Sc2InAlO6 in R3; MS2; calculated smallest direct gap: 4.223 eV
KBiSn2O6 in Amm2; HSE; calculated smallest direct gap: 3.371 eV
TaSbS5 in Pm; AM05; calculated smallest direct gap: 0.364 eV
BaPbZr2O6 in Pmm2, no. 25, ε_biax = -1% in the (001) plane; HSE06@PBE; calculated smallest direct gap: 5.152 eV